{"formula": "aqueous [Ru(SO₄)(OH)(H₂O)₄] complex", "case": "octahedral, doublet, ligand bound by 1 sulfuryl O; ligand, in any protonation state: sulfate", "xc": "ωB97M-V/SMD//B3LYP-D4 with no outer waters", "Wiberg bond order from Ru to the ligand's sulfuryl O": 0.47, "Wiberg bond index (WBI) between Ru and the hydroxo ligand": 0.77, "WBI_min(Ru–OH2)": 0.25, "maximum Ru–OH₂ Wiberg bond index": 0.34}
{"formula": "Ru(SO₄)(H₂O)₅⁺ (aq)", "case": "octahedral, doublet, ligand bound by 1 sulfuryl O; ligand, in any protonation state: sulfate", "xc": "ωB97M-V/SMD//B3LYP-D4 with no outer waters", "Wiberg bond order from Ru to the ligand's sulfuryl O": 0.56, "WBI_min(Ru–OH2)": 0.33, "maximum Ru–OH₂ Wiberg bond index": 0.41}